Computed values

an unsupported (101) nanosheet comprising 12 cationic layers of orthorhombic Pca21-HfO$_{2}$ (polarization along c, 1 F⁻ adsorbed on the positive surface and 1 O replaced by F on the negative surface per 36 Å² cell) was studied in r²SCAN+rVV10 (remark: not checked against measurements), where its distance between cation planes 1 and 2, counting from the positively polarised side equals 1.655 Å, its distance between cation planes 2 and 3, counting from the positively polarised side equals 1.826 Å, its distance between cation planes 3 and 4, counting from the positively polarised side equals 1.821 Å, its distance between cation planes 4 and 5, counting from the positively polarised side equals 1.809 Å, its distance between cation planes 5 and 6, counting from the positively polarised side equals 1.806 Å and its distance between cation planes 6 and 7, counting from the positively polarised side equals 1.815 Å.

The reaction P-O + HCl → P-Cl + H-O of one molecule with one P-O bond in glassy phosphosilicate network of composition Si$_{32}$P$_{4}$O$_{74}$ with 0.125 P atoms per Si (one representative 1.56 Å P–O bond in a 144° P–O–Si linkage, with 4 O ligands on the attacked P and 1 P and 1 Si on the leaving O) was studied in r²SCAN+rVV10 (remark: the glass is a bond-switching model), where its calculated zone-centre energy gap of the cell prior to the molecule's arrival equals 5.94 eV, its calculated HOMO–LUMO gap of the reactant-complex cell at Γ equals 5.59 eV and its calculated zone-center band gap of the reacted supercell equals 5.91 eV.

Within HSE06 on r²SCAN+rVV10 geometries, a proton bound to O at the 180° domain wall on (100) in tetragonal PbTiO3 (with a and b clamped to SrTiO3, charge +1, defect at (0.5, 0, 0.5) of the non-polar parent's cell, one defect per 65 Å² of wall) (remark: not checked against measurements; uncorrected for its images' field, which can attract the wall) is found to have a defect-to-DW binding energy (positive means attraction) of 0.265 eV and an abs(ΔE) between the two domains of 0.001 eV.

Within B2GP-PLYP-D3(BJ)//ωB97X-D3(BJ), the gas-phase EI fragmentation ZrF$_{2}$Cl + e⁻ → [ZrFCl]⁺ + F + 2e⁻ (remark: not checked against measurements) is found to have a 0 K thermochemical threshold energy of 14.11 eV.

the gas-phase reaction Ta(CH2SiMe3)Cl4 → TaCl4 + CH2SiMe3 was studied in a collision-limit estimate on ωB97M-V//PBE0-D3(BJ) (remark: not checked against measurements), where its log10 of the upper limit to the high-pressure-limit rate constant (s⁻¹) at 200 °C equals -5.7, its log10 of the upper limit to the high-pressure-limit rate constant (s⁻¹) at 300 °C equals -1.0 and its log10 of the upper limit to the high-pressure-limit rate constant (s⁻¹) at 400 °C equals 2.2.

Within PBE0-D3(BJ), the gas-phase reaction GaMe3(NCMe) → GaMe3 + MeCN (NCMe: acetonitrile) (remark: this method missed its lab check) is found to have a bond dissociation enthalpy (BDE) at 298 K of 40.3 kJ/mol and a ΔS(298 K, 1 bar) for the reaction of 139 J/(mol K).

A Mn-on-Si substitution in beta-Si$_{3}$N$_{4}$ (charge -2, spin 5/2, about Cs symmetry, nucleus: Mn with 4 N at 1.97 to 1.99 Å, part of the defect and with the most spin) was studied in HSE (remark: transition-metal guests' couplings missed their lab check; the orbital term is left out, and may be large), where its ⁵⁵Mn A-tensor principal component (smallest in magnitude) equals -108 MHz, its ⁵⁵Mn principal hyperfine coupling constant of intermediate magnitude equals -111 MHz, its strongest principal component of the manganese-55 hyperfine interaction equals -113 MHz and its contact hyperfine coupling of manganese-55 arising from core spin polarization equals -220 MHz.

Within r²SCAN-D4//ωB97X-D3(BJ), gaseous Ru(O)H (name: hydridooxoruthenium) (remark: not checked against measurements) is found to have a VIE of 9.24 eV and a VEA of 1.27 eV.

Within RPBE ΔSCF on r²SCAN+rVV10 geometries, a surface Co atom (bonded to H and 9 Co; level with the adsorbate-free surface's top heavy atom; one of 6 alike) beside reacted GeH4 (split into GeH (on Co) and 3 × H (on Co)) on pristine cobalt (0001) substrate (coverage 1.19 × 10¹⁴ cm⁻²) (remark: its lab check passed, but had no case like this; its calibration, in a metal, may not carry over; other products may be lower; about the mean of a spin-split line) is found to have a binding energy of the Co 2p3/2 photoemission line (zero at the Fermi level, calibrated using one measured line) of 778.16 eV.

Within r²SCAN, model 2 of the a-SiO$_{2}$/a-InGaZnO$_{4}$ interface with a nearby O vacancy and added H (6.6 angstroms inside the InGaZnO$_{4}$ (amorphous) from interface 1) (remark: one site in one model; the passivant doesn't stay bonded at the defect; not checked against measurements) is found to have a binding energy of H relative to a free H atom (positive if bound), charge state +1 before and after binding of 3.81 eV.

A Ga atom (with a share of the trapped electrons; neighbours O at 1.86, 1.87 and 1.96 Å; nearest metal Zn at 2.47 Å; 4.33 Å from the defect) at an O vacancy holding one H (charge -1; as H on metal; the missing O was bonded to 2 In and 2 Zn; nearest metals Zn at 2.0 Å, In at 2.1 Å, In at 2.3 Å, Zn at 2.4 Å and Ga at 2.7 Å) in amorphous phase of In-Ga-Zn-O with 2:1:2 cation stoichiometry was studied in r²SCAN (remark: not checked against measurements; a learned potential made the glass; it may ionize in a larger cell; metals trap two of the electrons, and in HSE06 such forms are almost never as stable as charge +1; without the cell's charged background, about 0.2 eV higher per unit of positive charge; with the core hole its sign may differ), where its ΔE$_{B}$(Ga 1s, initial state) with respect to the pristine-film Ga average equals -0.01 eV and its initial-state contribution to the Ga 1s binding energy shift, referenced to the same atom with no defect present equals 0.01 eV.

Within HSE, tetragonal (P42/nmc) Hf$_{0.5}$Zr$_{0.5}$O$_{2}$ co-doped with Y on 6.25% and Ce on 3.12% of the cation sites, with compensating vacancies on 1.56% of the O sites (cell and ions relaxed to zero stress, single Zr$_{15}$Hf$_{14}$Y$_{2}$CeO$_{63}$ SQS cell) (remark: not checked against measurements) is found to have a ⟨ε$_{∞}$⟩ of 4.57.

The reaction [S]* + Ru(tmm)(CO)3 → [S]Ru(tmm)(CO)2* + CO (Ru(tmm)(CO)3 = tricarbonyl(trimethylenemethane)ruthenium) at a full inhibitor layer of butanethiol (bound by BuSH → C4H9* + S* + ½ H2; 2.7 per nm²) on clean (110) surface of tungsten (lateral cell area 1.48 nm², under 10 Pa of gas) was studied in transition-state theory on rev-vdW-DF2//r²SCAN+rVV10 (remark: not checked against measurements; from a constrained structure, not a true saddle; with estimated vibrations), where its log10(r$_{net}$ / s⁻¹) per site at 150 °C, competing reactions neglected equals -10.2, its log10(r$_{net}$ / s⁻¹) per site at 250 °C, competing reactions neglected equals -8.7 and its log10(r$_{net}$ / s⁻¹) per site at 350 °C, competing reactions neglected equals -7.8.

An O atom (bonded to 2 In and 1 Zn; 2.42 Å from the defect) at an O vacancy (charge +2; the missing O was bonded to 1 In, 1 Ga and 1 Zn; nearest metals In at 2.2 Å, Zn at 2.2 Å, Ga at 2.8 Å, Zn at 3.1 Å and In at 3.5 Å) in low-density a-InGaZnO$_{4}$ model with ρ = 5.24 g·cm⁻³ was studied in r²SCAN (remark: such values missed their lab check; a learned potential made the glass; includes a lasting rearrangement of the glass), where its ¹⁷O quadrupole coupling C_Q (eQV_zz/h) equals -5.23 MHz and its electric-field-gradient (EFG) asymmetry η equals 0.69.

Within r²SCAN+rVV10, Co_5 cluster adsorbed on Ir(111) (most stable structure located, not reacted with the substrate) (remark: this method missed its lab check) is found to have an energy gain per atom on clustering of isolated adatoms (positive if clustering is favourable) of 0.32 eV, an E_(N−1) + E$_{1}$ − E$_{N}$ (adsorbed clusters and isolated adatom) of 0.59 eV, an average binding energy per atom of the supported cluster, free-atom reference (positive = bound) of 4.40 eV and a binding energy relative to separate adsorbed clusters of 3 and 2 atoms (positive if bound) of 0.83 eV.

Within r²SCAN+rVV10, an unsupported (100) nanosheet comprising 8 cationic layers of orthorhombic Pca21-Hf$_{0.5}$Zr$_{0.5}$O$_{2}$ (polar axis ∥ c, alternating Hf/Zr planes, relaxed in-plane cell, as-cut areas, clean, +/− faces from as-cut P) (remark: this method missed its lab check; the film left that phase as it relaxed, and what it became depends on the search) is found to have a (d_7,8 − d$_{bulk}$)/d$_{bulk}$ for cation planes numbered from the +P face of -6.2 %.